Relaxed structures from a DFT study of the etch step (*Ge)(*GeH)2GeH + H2(g) → (*GeH)2GeH2 + *GeH (H2 breaking the Ge-Ge back bond) on Ge(110), with one H on each top Ge atom

They can include metastable forms, forms that only their symmetry keeps from distorting, and reference structures, such as a clean host or a free molecule. Many lattices were held, and may come from another functional. Learned potentials proposed many of the starting structures, and made any amorphous part.

A slab (60 Ge and 26 H atoms), relaxed in r2SCAN+rVV10 with the first 24 atoms held:
86
Lattice="11.9997 0 0 0 11.3135 0 0 0 30" pbc="T T F"
H 2 0.518 6
H 6 0.518 6
H 10 0.518 6
H 0 3.724 6
H 4 3.724 6
H 8 3.724 6
H 2 6.175 6
H 6 6.175 6
H 10 6.175 6
H 0 9.381 6
H 4 9.381 6
H 8 9.381 6
Ge 2 1.414 7.253
Ge 6 1.414 7.253
Ge 10 1.414 7.253
Ge 0 2.828 7.253
Ge 4 2.828 7.253
Ge 8 2.828 7.253
Ge 2 7.071 7.253
Ge 6 7.071 7.253
Ge 10 7.071 7.253
Ge 0 8.485 7.253
Ge 4 8.485 7.253
Ge 8 8.485 7.253
Ge 2.001 0.001 9.239
Ge 10.002 0.003 9.24
Ge 0 4.238 9.24
Ge 3.996 4.243 9.245
Ge 7.999 4.241 9.245
Ge 1.995 5.658 9.239
Ge 5.999 5.653 9.235
Ge 10.002 5.655 9.239
Ge 0 9.899 9.24
Ge 3.999 9.897 9.238
Ge 8.006 9.897 9.239
Ge 6.003 11.306 9.223
Ge 2.004 1.413 11.239
Ge 6.002 1.408 11.205
Ge 10.001 1.416 11.239
Ge 0.002 2.833 11.246
Ge 4.005 2.826 11.244
Ge 7.998 2.827 11.246
Ge 1.99 7.064 11.242
Ge 6 7.067 11.229
Ge 10.009 7.06 11.243
Ge -0.001 8.498 11.249
Ge 3.993 8.475 11.231
Ge 8.008 8.473 11.228
Ge 6.002 11.253 13.141
Ge 2.022 0.012 13.244
Ge 9.983 0.014 13.243
Ge 4.019 4.237 13.247
Ge 2.007 5.647 13.242
Ge 9.999 5.647 13.246
Ge 6.004 5.667 13.23
Ge 0.002 9.929 13.246
Ge 3.995 9.878 13.228
Ge 8.01 9.878 13.224
Ge 0.004 4.23 13.258
Ge 7.988 4.235 13.251
H 6.005 0.857 14.378
Ge 2.049 1.429 15.235
Ge 9.958 1.427 15.237
Ge 0.003 2.776 15.227
Ge 1.999 7.093 15.213
Ge 6.006 7.083 15.216
Ge 10.014 7.096 15.215
Ge 0.008 8.489 15.208
Ge 4.006 8.469 15.22
Ge 8.006 8.471 15.216
Ge 3.907 3.022 15.368
Ge 8.1 3.02 15.372
H 3.37 4.112 16.337
H 8.638 4.111 16.339
Ge 6.002 2.352 16.449
H 2.044 0.509 16.482
H 9.967 0.506 16.483
H 0.004 3.686 16.481
H 1.976 6.212 16.485
H 6.006 6.161 16.464
H 10.035 6.216 16.488
H 0.009 9.38 16.475
H 4.011 9.391 16.466
H 7.998 9.392 16.462
H 6.003 0.85 16.754
H 6.002 3.084 17.804
